Simulation summary

## Zr4SnN2S [P-6m2, No. 187]
DFT (r2SCAN) results
volume-normalized absorption cross section of a small nanosphere in water (400–700 nm): 18 μm²/μm³
volume-normalized absorption cross section of a small nanosphere in water (700–1350 nm): 5.3 μm²/μm³

## LaYNi2Ga2 [P-3m1]
DFT (r2SCAN) results
volume-normalized absorption cross section of a small nanosphere in water (400–700 nm): 23 μm²/μm³
volume-normalized absorption cross section of a small nanosphere in water (700–1350 nm): 6.0 μm²/μm³

## Co-Pd-Zn compound CoPd6Zn [P4/mmm, No. 123]
DFT (r2SCAN) results
volume-normalized absorption cross section of a small nanosphere in water (400–700 nm): 15 μm²/μm³
volume-normalized absorption cross section of a small nanosphere in water (700–1350 nm): 3.5 μm²/μm³

## Ca-Pt-Ga compound Ca3Pt2Ga9 [Immm, No. 71]
DFT (r2SCAN) results
volume-normalized absorption cross section of a small nanosphere in water (400–700 nm): 15 μm²/μm³
volume-normalized absorption cross section of a small nanosphere in water (700–1350 nm): 4.2 μm²/μm³